crystal & space group & theory & remark & formation energy [eV atom⁻¹] \\
\hline
Ca4MgCdPd4 & C2/m & optB86b-vdW & doubtful: it includes the strain energy of another functional's geometry & -0.67 \\
Ca$_6$TiS$_8$ & Fm$\bar{3}$m, No. 225 & PET-OMat-S (machine-learned potential) & - & -1.96 \\
ordered Ba$_2$Mg$_{0.5}$Zn$_{0.5}$ & P4/mmm, No. 123 & r2SCAN meta-GGA & - & -0.09 \\
Ru$_6$GeSi$_2$ & P$\bar{6}$2m, No. 189 & GGA-PBEsol & - & -0.19 \\
SrIrPdGa$_2$ & I$\bar{4}$m2, No. 119 & PET-OMAD-S (machine-learned potential) & - & -0.62 \\
Ti$_2$WRh & P4/mmm, No. 123 & vdW-DF-cx & - & -0.46 \\
MgVO$_3$ & Cmcm, No. 63 & r2SCAN meta-GGA & - & -2.81 \\
MnCo$_2$Ga$_3$ & P4/mmm, No. 123 & DFT-LDA & doubtful: it includes the strain energy of another functional's geometry & -0.25 \\
Fe5Ni & P4/mmm & r2SCAN-L & not the ground state; doubtful: it includes the strain energy of another functional's geometry & 0.03 \\
CaLa$_2$Ru & R$\bar{3}$m, No. 166 & HSE06 hybrid DFT & - & -0.19 \\
Ga$_3$BNAs$_3$ & Amm2, No. 38 & BEEF-vdW & - & -0.11 \\
Mg$_2$Cu$_3$In & Cmmm, No. 65 & BEEF-vdW & - & -0.07 \\
Li2AlBSe4 & I-4 & r2SCAN+D4 & - & -0.94 \\
CaGa$_2$Sb$_2$O$_7$ & R32, No. 155 & OFR2 & - & -1.87 \\
LiNbO$_2$ & R3m, No. 160 & DFT-LDA & - & -2.75 \\
CaPb$_2$Br$_6$ & R$\bar{3}$m, No. 166 & rVV10 & - & -1.56 \\
Sn4SSe3 & Pmmm & r2SCAN meta-GGA & - & -0.40 \\
Sc$_4$TiVPd$_6$ & C2/m, No. 12 & r2SCAN+rVV10 & doubtful & -0.72 \\
Ba2ZnO3 & Immm & HSE06 hybrid DFT & - & -1.99 \\
In4GaP2As3 & R3m & r2SCAN+D3(BJ)-ATM & doubtful: it includes the strain energy of another functional's geometry & -0.37 \\
K$_2$LiBi & Cmcm, No. 63 & SCAN & - & -0.50 \\
Y$_2$CF$_2$ & P$\bar{3}$m1, No. 164 & r2SCAN+D3(BJ)-ATM & - & -2.76 \\
YScO$_2$S & P4mm, No. 99 & r2SCAN meta-GGA & - & -3.41 \\
ordered Ba$_{0.5}$Sr$_{0.5}$Mg$_2$Cu$_2$ & Cmmm, No. 65 & HSE06 hybrid DFT & - & -0.05 \\
Sn$_4$PbSe$_5$ & I4/m, No. 87 & GGA-PBEsol & - & -0.46 \\
ordered BaSrTiTe$_{3.5}$Se$_{0.5}$ & P1, No. 1 & HSE06 hybrid DFT & - & -1.49 \\
SrMgPt$_2$Ga$_4$ & Amm2, No. 38 & WC & doubtful: it includes the strain energy of another functional's geometry & -0.64 \\
Ir$_2$CuGa & Fm$\bar{3}$m, No. 225 & GGA-PBEsol & - & -0.12 \\
Ru$_2$Si & P$\bar{6}$2m, No. 189 & revTPSS & doubtful: it includes the strain energy of another functional's geometry & -0.35 \\
MgSnF$_6$ & P312, No. 149 & HSE06 hybrid DFT & doubtful: it includes the strain energy of another functional's geometry & -3.01 \\
Al3B2As5 & Imm2 & r2SCAN meta-GGA & - & -0.26 \\
Ni3Cu2Pt & C2/m & SevenNet-0 (machine-learned potential) & - & -0.03 \\